First-principles data

* reaction Sc(MeCp)* → Sc* + (MeCp)* on Al/Sc-terminated Al3Sc(111): RPBE//rev-vdW-DF2 (remark: a much lower path may exist; DFT didn't follow the whole path) activation barrier relative to the adsorbed reactant 2.39 eV
* ordered inverse spinel Zn2SnO4 (P4_122, #91), Cl replacing O (Cl(O)), at the 8d position surrounded by 3 Zn and 1 Sn atoms at 2.04 Å on average: DD-RSH-CAM + a hydrogenic model with r2SCAN's band mass (remark: the host's gap may be too wide; this method missed its lab check) donor level (+1/0) above Ev 4.75 eV, donor level (+1/0) below Ec 0.03 eV
* an isolated pair of neutral Mn and Ir atoms, lowest electronic state found, head-on collision, by centre-of-mass energy: scalar-relativistic Hartree-Fock (remark: not checked against measurements; lacks spin-orbit coupling, which matters here) distance of closest approach at 3 eV 1.943 Å, distance of closest approach at 10 eV 1.649 Å, distance of closest approach at 30 eV 1.351 Å, distance of closest approach at 100 eV 1.076 Å
* Si at the Σ7 (321)[-111] symmetric tilt grain boundary in fcc Rh, substituting for Rh, 3.7 solute atoms per nm²: LAK + Landauer transport (remark: the same calculation in r2SCAN missed its lab check on pure metals' clean boundaries; the solute changed the boundary's structure; may not be converged) increase in resistance-area product over the clean boundary -0.049 fΩ m², RA 0.446 fΩ m², R̄ 50.9 %, ballistic Landauer conductance per unit area 1.142 ×10¹⁵ S/m²
* beta-Si3N4, As replacing N (As(N)), N(6h) site, q = 0, As relaxed off-center, defect concentration 1×10²⁰ cm⁻³: HSE06 (partly with r2SCAN force constants) + T-matrix and Boltzmann transport (remark: the same calculation in r2SCAN missed its lab check; may not be converged in the phonon mesh; this method makes the pure crystal's conductivity far too high) lattice thermal conductivity perpendicular to the c axis at 300 K 58.5 W/mK, phonon thermal conductivity parallel to the c-axis at T = 300 K 103 W/mK
* m-ZrO2, Si replacing Zr (Si(Zr)), charge +1, spin 1/2, about C1 symmetry, nucleus: O with 2 Zr at 2.08 to 2.12 Å and 1 O at 2.38 Å, with the most spin: r2SCAN on HSE06 geometries (remark: in a test radical the isotropic part was over 25% off the all-electron value) a_iso(¹⁷O) -89.1 MHz, uniaxial hyperfine constant b of the oxygen-17 nucleus (A∥ = a + 2b) -115 MHz
* P at the Σ9 (221)[1-10] symmetric tilt grain boundary in fcc Cu, substituting for Cu, 5.21 solute atoms per nm²: LAK + Landauer transport (remark: the same calculation in r2SCAN missed its lab check on pure metals' clean boundaries; may not be converged) increase in resistance-area product over the clean boundary 0.34 fΩ m², RA 0.594 fΩ m², R̄ 40.3 %, ballistic Landauer conductance per unit area 0.6783 ×10¹⁵ S/m²
* Si(111) covered by 1 ML Cl (one per top Si atom), etch step (*Si)2SiCl2 + F2(g) → (*Si)SiCl2F + *SiF (F2 breaking the Si-Si back bond; once the site has reacted with 1 Cl2), simulation cell with a 1.15 nm² cross-section parallel to the surface: rev-vdW-DF2//r2SCAN+rVV10 (remark: not checked against measurements; an adsorbed atom starts beneath the surface; includes the strain of a crowded layer; other bonds change too) reaction energy from the separated reactants to the product -7.19 eV